First-principles data

According to GGA-PBE, ordered PbS0.4Se0.6 in No. 166 (uniaxial strain ∥ [11-20]: +1%) (remark: doubtful) has a hole mass (harmonic mean over directions) of 0.140 m_e. At the SCAN level, Y2ScAlO6 in P4/mmm (remark: doubtful) shows a hole mass (harmonic mean over directions) of 0.728 m_e.